Simulation summary

| crystal | space group | case | method | remark | result |
|---|---|---|---|---|---|
| zinc-blende BeSe | F-43m | Ge substituting for Se, 1 in 27 | PET-OMat-S (machine-learned potential) | - | energy of substitution 4.54 eV |
| rhombohedral Ca3 In1 Ni8 | R3m, #160 | - | HSE06 | - | electronic DOS in a window of about ±0.4 eV centered on the Fermi energy 0.491 states/eV per atom |
| orthorhombic Ge4 Pd3 Rh1 Y2 | C222, #21 | substitutional indium impurity at the palladium site (4-fold site), substituted fraction x = 1/9 | r2SCAN | - | electronic DOS in a window of about ±0.4 eV centered on the Fermi energy 0.477 states/eV per atom |
| Ga5P3Sb2 | Imm2 | (010) surface, 10.1 Å film | r2SCAN | - | electron affinity 4.11 eV |
| cubic Ag2 Cu1 Mg1 | Fm-3m, #225 | (1 1 0) surface, 8.9 Å thin film | r2SCAN | - | theoretical band gap 0.00 eV |
| Ti2Co3Si | P63/mmc | (10-10) surface, 12.4 Å film | optB88-vdW | doubtful: it includes the strain energy of another functional's geometry | specific surface energy 2.93 J/m2 |
| trirutile WV2O6 | - | (1 0 0) surface, 4.6 Å thin film | PBEsol | - | vacuum work function 4.96 eV |
| tetragonal B1 Nb1 V1 | I4/mmm, #139 | - | r²SCAN+D3(BJ) | - | volume 11.9 Å^3/atom |
| TiPd4Au3 | C2/m | Ni substituting for Au (next to 4 Au and 8 Pd), 1 in 12 | MACE-MPA-0 (machine-learned potential) | - | energy of substitution 0.59 eV |
| Hf2ZrSiC4 | P3m1 | (11-20) surface, 3.5 Å film | HSE06 | - | theoretical direct band gap 1.625 eV |
| SrRhNiSb2 | P4/nmm | (100) surface, 4.5 Å film | HSE06 | doubtful: the k-mesh, or the interpolation on it, may be too coarse | vacuum work function 3.91 eV |
| monoclinic Pb1 Se5 Sn4 | C2/m, #12 | - | PBEsol | - | bulk modulus 55 GPa |
| hexagonal Po1 Ti1 | P63/mmc, #194 | (11-20) surface, 9.3 Å thin film | r²SCAN+D3(BJ)+SOC | doubtful: it includes the strain energy of another functional's geometry | specific surface energy 0.85 J/m2 |
| Sc2AgGa2 | C2/m | (010) surface, 4.2 Å film | LDA | - | electronic DOS in a window of about ±0.2 eV centered on the Fermi energy 1.202 states/eV per atom |
| orthorhombic Bi2 S2 Se1 | Immm, #71 | (1 0 0) surface, 12.2 Å thin film | HSE06 | doubtful: the cells may differ in a second way, such as a distortion that only some of them made, so their differences needn't come from the stated change | theoretical band gap 1.93 eV |
| orthorhombic Al1 As2 In3 Sb2 | Pmm2, #25 | substitutional silicon impurity at the arsenic site (next to 4 In), substituted fraction x = 1/8 | optPBE-vdW | doubtful: it includes the strain energy of another functional's geometry | energy of substitution 1.24 eV |